First-principles data

[rev-vdW-DF2] solid Mn(C10H27Si3)(C9H21Si2) (C10H27Si3 has SMILES C[Si](C)(C)[C-]([Si](C)(C)C)[Si](C)(C)C, C9H21Si2 has SMILES C[Si](C)(C)C=C[CH-][Si](C)(C)C), molecular crystal, SG P-1, 2 f.u./primitive cell: density = 1.122 g/cm³, lowest optical phonon wavenumber at Γ = 28 cm-1
[r²SCAN+rVV10] (0001)-oriented wurtzite Al0.67Sc0.33N between short-circuited titanium-terminated TiN(111) electrodes, N = 8 cation planes, zigzag-chain ordered alloy, rock-salt TiN electrodes strained to the film, abrupt, single domain, Pt monolayer in place of the first-plane electrode metal at the top interface, polarization pointing toward the bottom interface (remark: not checked against measurements; the electrode is strained by up to 5.6%; an electrode reconstructed): out-of-plane zero-field polarization of the structure in the film's middle (counted from the layered hexagonal structure) = 106.9 μC/cm², electric displacement field in the film's middle = 107.0 μC/cm², out-of-plane strain in the film's middle (relative to the bulk at the same in-plane lattice) = 0.1 %
[dielectric-dependent r²SCAN hybrid on r²SCAN geometries] AlAs (F-43m), substitutional Cu on the Al site at the As-core 90° Shockley partial, Burgers vector 1/6⟨112⟩, line along ⟨110⟩, glide plane (111), core structure: glide set, with the double-period reconstruction, one defect per 16.1 Å of line (remark: the same calculation in r2SCAN missed its lab check in Si; includes the potential of a charged line, which depends on the cell): binding energy to the dislocation (positive if they attract, Fermi level at mid-gap, charge -2 at the core and -1 in the bulk) = 1.39 eV
[rev-vdW-DF2] reaction (Cp)* → cyclo[CCHCHCHCH]* + H* on Co/Si-terminated CoSi(100) precovered with 15.4 Si per nm², periodic surface cell of 1.17 square nanometres (remark: this method missed its lab check on clean surfaces' barriers; the surface itself rearranges; the layer rearranges into a higher form than its reference, and a lower one may exist): activation barrier from the adsorbed reactant = 1.73 eV, reverse activation barrier from the separately adsorbed products = 1.55 eV, energy of the transition state less that on the clean surface, both relative to the gas = 0.31 eV